r²SCAN run on orthorhombic ZnP in #61 finished: strongest IR peak position = 301 1/cm, intensity of the strongest IR band = 138 km/mol, sum of IR intensities = 557 km/mol, ωLO,max = 329 1/cm
r²SCAN run on orthorhombic K3Na4Si3(BF4)F18 in #44 finished: strongest IR peak position = 719 1/cm, intensity of the strongest IR band = 1343 km/mol, sum of IR intensities = 8785 km/mol, ωLO,max = 1124 1/cm
r2SCAN and HSE06 run on hexagonal La4MnOS6 in #186 finished: strongest IR peak position = 184 1/cm, intensity of the strongest IR band = 2545 km/mol, sum of IR intensities = 7952 km/mol, ωLO,max = 405 1/cm
r2SCAN+U and HSE06 run on monoclinic Ag2Ni3F8 in #12 finished: strongest IR peak position = 363 1/cm, intensity of the strongest IR band = 451 km/mol, sum of IR intensities = 2313 km/mol, ωLO,max = 491 1/cm
r²SCAN run on rhombohedral neodymium oxide fluoride finished: strongest IR peak position = 388 1/cm, intensity of the strongest IR band = 607 km/mol, sum of IR intensities = 1669 km/mol, ωLO,max = 554 1/cm
r²SCAN run on tetragonal ZnBeO2 in #122 finished: strongest IR peak position = 710 1/cm, intensity of the strongest IR band = 1200 km/mol, sum of IR intensities = 2752 km/mol, ωLO,max = 903 1/cm
r²SCAN run on orthorhombic SrZnOSe in #36 finished: strongest IR peak position = 334 1/cm, intensity of the strongest IR band = 360 km/mol, sum of IR intensities = 1680 km/mol, ωLO,max = 579 1/cm
PBEsol+U run on rhombohedral Ba6Ru2ON6 in #148 finished: strongest IR peak position = 687 1/cm, intensity of the strongest IR band = 4684 km/mol, sum of IR intensities = 9831 km/mol, ωLO,max = 752 1/cm
r2SCAN and HSE06 run on tetragonal Pr2Fe2O3S2 in #139 finished: strongest IR peak position = 356 1/cm, intensity of the strongest IR band = 2364 km/mol, sum of IR intensities = 7331 km/mol, ωLO,max = 567 1/cm
r²SCAN run on tetragonal PrSF in #129 finished: strongest IR peak position = 204 1/cm, intensity of the strongest IR band = 840 km/mol, sum of IR intensities = 1353 km/mol, ωLO,max = 405 1/cm
r²SCAN run on tetragonal LaYZn2As2O2 in #99 finished: strongest IR peak position = 325 1/cm, intensity of the strongest IR band = 2951 km/mol, sum of IR intensities = 6482 km/mol, ωLO,max = 544 1/cm
r²SCAN run on Ruddlesden-Popper Ba2ZrO4 in #139 finished: strongest IR peak position = 221 1/cm, intensity of the strongest IR band = 1877 km/mol, sum of IR intensities = 7600 km/mol, ωLO,max = 643 1/cm
r2SCAN+rVV10 and r2SCAN run on orthorhombic Ba2MgAs2 in #36 finished: strongest IR peak position = 254 1/cm, intensity of the strongest IR band = 262 km/mol, sum of IR intensities = 1442 km/mol, ωLO,max = 277 1/cm
r2SCAN+rVV10 and r2SCAN run on trigonal mercury(II) telluride (HgTe) in #154 finished: strongest IR peak position = 66 1/cm, intensity of the strongest IR band = 64.3 km/mol, sum of IR intensities = 257 km/mol, ωLO,max = 176 1/cm; vs experiment: HgTe (zincblende, F-43m): zone-centre LO phonon 17.1 meV (4 K)
PBEsol+U run on NiO in Fm-3m finished: strongest IR peak position = 384 1/cm, intensity of the strongest IR band = 1112 km/mol, sum of IR intensities = 1112 km/mol, ωLO,max = 569 1/cm; vs experiment: zone-centre LO phonon 560 cm⁻¹ (NaCl-type, 298 K, black NiO, cation deficient, infrared)
r2SCAN and HSE06 run on triclinic cupric tungstate (CuWO4) in #2 finished: strongest IR peak position = 713 1/cm, intensity of the strongest IR band = 1166 km/mol, sum of IR intensities = 5194 km/mol, ωLO,max = 1026 1/cm
r²SCAN run on tetragonal Na5Sm4Si4O16F in #82 finished: strongest IR peak position = 929 1/cm, intensity of the strongest IR band = 4075 km/mol, sum of IR intensities = 17851 km/mol, ωLO,max = 1034 1/cm
r²SCAN run on G-type lanthanum pyrosilicate finished: strongest IR peak position = 918 1/cm, intensity of the strongest IR band = 1147 km/mol, sum of IR intensities = 8721 km/mol, ωLO,max = 1123 1/cm
r2SCAN+rVV10 and r2SCAN run on cubic dirubidium telluride finished: strongest IR peak position = 88 1/cm, intensity of the strongest IR band = 148 km/mol, sum of IR intensities = 148 km/mol, ωLO,max = 113 1/cm
r²SCAN run on CsAs3O8 in C2/c finished: strongest IR peak position = 499 1/cm, intensity of the strongest IR band = 903 km/mol, sum of IR intensities = 7379 km/mol, ωLO,max = 895 1/cm
r2SCAN+U and HSE06 run on CuMnTe4O10 in P42/nbc finished: strongest IR peak position = 303 1/cm, intensity of the strongest IR band = 3626 km/mol, sum of IR intensities = 12949 km/mol, ωLO,max = 758 1/cm
r²SCAN run on CaLaMgAl2Si3O12(OH) in P21/m finished: strongest IR peak position = 3302 1/cm, intensity of the strongest IR band = 1488 km/mol, sum of IR intensities = 17614 km/mol, ωLO,max = 3318 1/cm
r²SCAN run on orthorhombic dithorium oxide phosphate (Th2O(PO4)2) in #64 finished: strongest IR peak position = 918 1/cm, intensity of the strongest IR band = 2562 km/mol, sum of IR intensities = 14398 km/mol, ωLO,max = 1223 1/cm
r2SCAN+rVV10 and r2SCAN run on tetragonal Sr4SbPO in #107 finished: strongest IR peak position = 342 1/cm, intensity of the strongest IR band = 1158 km/mol, sum of IR intensities = 3653 km/mol, ωLO,max = 379 1/cm
r²SCAN run on defect chalcopyrite HgAl2Se4 in I-4 finished: strongest IR peak position = 332 1/cm, intensity of the strongest IR band = 644 km/mol, sum of IR intensities = 2169 km/mol, ωLO,max = 392 1/cm
r²SCAN run on BaRh2(P2O7)2 in P-1 finished: strongest IR peak position = 979 1/cm, intensity of the strongest IR band = 2922 km/mol, sum of IR intensities = 17892 km/mol, ωLO,max = 1267 1/cm
r2SCAN and HSE06 run on Eu3(BO3)2 in C2/c finished: strongest IR peak position = 1206 1/cm, intensity of the strongest IR band = 1989 km/mol, sum of IR intensities = 8245 km/mol, ωLO,max = 1334 1/cm
r²SCAN run on monoclinic Li2SO4·H2O in #4 finished: strongest IR peak position = 1098 1/cm, intensity of the strongest IR band = 723 km/mol, sum of IR intensities = 5853 km/mol, ωLO,max = 3662 1/cm
r2SCAN+rVV10 and r2SCAN run on orthorhombic Sr2YAlTe5 in #36 finished: strongest IR peak position = 137 1/cm, intensity of the strongest IR band = 403 km/mol, sum of IR intensities = 2062 km/mol, ωLO,max = 363 1/cm
r2SCAN+U and HSE06 run on triclinic NiAlW2O8 in #1 finished: strongest IR peak position = 690 1/cm, intensity of the strongest IR band = 1202 km/mol, sum of IR intensities = 13389 km/mol, ωLO,max = 890 1/cm
r²SCAN run on monoclinic Ba3V4O13 in #15 finished: strongest IR peak position = 808 1/cm, intensity of the strongest IR band = 3298 km/mol, sum of IR intensities = 14321 km/mol, ωLO,max = 986 1/cm
r²SCAN run on tetragonal NaCuO in #139 finished: strongest IR peak position = 605 1/cm, intensity of the strongest IR band = 383 km/mol, sum of IR intensities = 616 km/mol, ωLO,max = 645 1/cm